DFT results

| Compound | Symmetry | Method | Remark | Onset of direct absorption at 1 per μm [eV] | Calculated onset above band gap [eV] | Onset of direct absorption at 10 per μm [eV] | Direct absorption at 589 nm [per μm] | Efficiency of an ideal solar cell 0.5 μm thick by direct absorption [%] |
|---|---|---|---|---|---|---|---|---|
| CdVBr<sub>4</sub> | C2/m, monoclinic | r²SCAN+U+rVV10 shifted to the HSE06 gap | - | 3.68 | 0.55 | 4.16 | 0.00 | 0.9 |
| CsCeHgS<sub>3</sub> | Cmcm, orthorhombic | r²SCAN+rVV10 shifted to the HSE06 gap | - | 3.37 | 0.50 | 5.18 | 0.00 | 0.9 |
| NdYI<sub>6</sub> | C2, monoclinic | r²SCAN+rVV10 shifted to the HSE06 gap | 4f levels left out | 3.84 | 0.42 | 4.01 | 0.00 | 0.3 |
| Co<sub>3</sub>(N<sub>2</sub>H<sub>4</sub>)<sub>2</sub>(N<sub>3</sub>)<sub>6</sub> | P2<sub>1</sub>/c, monoclinic | r²SCAN shifted to the HSE06 gap | - | 3.64 | 0.28 | 4.84 | 0.00 | 0.7 |
| Sr<sub>3</sub>O(OH)<sub>4</sub> | P-3m1, trigonal | r²SCAN+rVV10 shifted to the HSE06 gap | - | 5.05 | 0.04 | 6.23 | 0.00 | 0.0 |
| C<sub>12</sub>H<sub>8</sub>Cl<sub>2</sub>N<sub>4</sub>Pd | P2<sub>1</sub>/c, monoclinic | r²SCAN+rVV10 shifted to the HSE06 gap | - | 3.52 | 0.63 | 3.99 | 0.00 | 2.2 |
| Mn(VO)<sub>2</sub>(PO<sub>4</sub>)<sub>2</sub>·4H<sub>2</sub>O | I4/m, tetragonal | r²SCAN+U shifted to the HSE06 gap | - | 4.98 | 1.20 | 5.27 | 0.00 | 0.1 |
| SrNi<sub>2</sub>V<sub>2</sub>O<sub>8</sub> | I4<sub>1</sub>cd, tetragonal | r²SCAN+U shifted to the HSE06 gap | - | 4.36 | 0.06 | 4.45 | 0.00 | 0.0 |
| potassium chlorosulfonate | Pnma, orthorhombic | r²SCAN shifted to the HSE06 gap | - | 6.41 | 0.33 | 6.86 | 0.00 | 0.0 |
| magnesium hexafluorostannate | P312, trigonal | r²SCAN shifted to the HSE06 gap | - | 7.76 | 0.16 | 8.12 | 0.00 | 0.0 |
| K<sub>3</sub>NaHf<sub>2</sub>O<sub>6</sub> | C2/m, monoclinic | r²SCAN shifted to the HSE06 gap | - | 6.25 | 0.12 | 6.55 | 0.00 | 0.0 |
| Sr2YTaO6 | C2/m | r²SCAN shifted to the HSE06 gap | - | 5.67 | 0.32 | 5.90 | 0.00 | 0.0 |
| C12H9BrCl2N2O4 | P-1 | r²SCAN+rVV10 shifted to the HSE06 gap | - | 4.08 | 0.00 | 4.18 | 0.00 | 0.0 |
| NaNpTaO<sub>6</sub> | P-31c, trigonal | r²SCAN shifted to the HSE06 gap | - | 4.42 | 0.85 | 4.81 | 0.00 | 0.1 |
| beta-beryllium monoxide | - | r²SCAN shifted to the HSE06 gap | - | 9.23 | 0.09 | 9.75 | 0.00 | 0.0 |
| monoclinic WCoCa2O6 | C2/m, #12 | r²SCAN+U shifted to the HSE06 gap | - | 3.58 | 0.41 | 3.99 | 0.00 | 1.0 |